Simulation summary

| crystal | system | theory | remark | thermochemical threshold E_th(0 K) [eV] |
|---|---|---|---|---|
| gas-phase electron-impact dissociative ionization e + CF3CH2CH3 → CH3CHCF3⁺ + H + 2e | parent molecule: 1,1,1-trifluoropropane | r2SCAN-D4//ωB97X-D3(BJ) | - | 13.03 |
| gas-phase dissociative ionization e⁻ + SiH3(nBu) → SiH3⁺ + nBu + 2 e⁻ | - | r2SCAN-D4//ωB97X-D3(BJ) | not checked against measurements | 11.61 |
| gas-phase dissociative electron attachment e⁻ + SiMe2Cl2 → SiMe2Cl⁻ + Cl | - | ωB97M-V//ωB97X-D3(BJ) | not checked against measurements | 3.43 |
| the gas-phase ion-pair formation e⁻ + CuCl(OH2) → Cu(OH2)⁺ + Cl⁻ + e⁻ | - | ωB97M-V//ωB97X-D3(BJ) | not checked against measurements | 7.29 |